DFT results

When a Zn atom (neighbours O at 1.94, 1.96 and 2.05 Å; nearest metal Zn at 2.81 Å; 1.9 Å from the defect) with the most spin in its sphere at an O vacancy holding one H (charge 0; as H on metal; the missing O was bonded to 1 In, 1 Ga and 2 Zn; nearest metals Zn at 1.7 Å, Zn at 1.9 Å, Ga at 2.2 Å, In at 2.3 Å and Zn at 2.8 Å) in amorphous 1:3:6 indium-gallium-zinc oxide is calculated with LAK on r2SCAN geometries (remark: not checked against measurements; a learned potential made the glass; it may ionize in a larger cell; the isotropic part lacks core polarization; this form is never the stable one in HSE06), the ⁶⁷Zn isotropic hyperfine parameter A_iso is 374 MHz, the principal value of A(⁶⁷Zn) with the smallest magnitude is 364 MHz, the intermediate-magnitude principal component of the zinc-67 hyperfine interaction is 365 MHz and the principal value of A(⁶⁷Zn) with the largest magnitude is 394 MHz. When a Zn atom (neighbours O at 1.87, 1.88 and 1.92 Å; nearest metal Zn at 3.03 Å; 2.02 Å from the defect) at an O vacancy (charge +1; the missing O was bonded to 1 In, 1 Ga and 2 Zn; nearest metals Ga at 1.7 Å, Zn at 1.8 Å, Zn at 2.0 Å, In at 2.6 Å and Zn at 3.3 Å) in amorphous In-Ga-Zn oxide (In:Ga:Zn = 5:1:6) is calculated with r2SCAN (remark: not checked against measurements; a learned potential made the glass; the isotropic part lacks core polarization; this form is never the stable one in HSE06), the ⁶⁷Zn isotropic hyperfine parameter A_iso is 10.7 MHz, the principal value of A(⁶⁷Zn) with the smallest magnitude is 6.4 MHz, the intermediate-magnitude principal component of the zinc-67 hyperfine interaction is 7.6 MHz and the principal value of A(⁶⁷Zn) with the largest magnitude is 18.2 MHz.